Task: estimate the ωB97X-D3(BJ) result for gaseous MoF5(SMe)⁻ (doublet, anion of: pentafluoro(methanethiolato)molybdenum).
Answer: widest F–Mo–S angle 179 degrees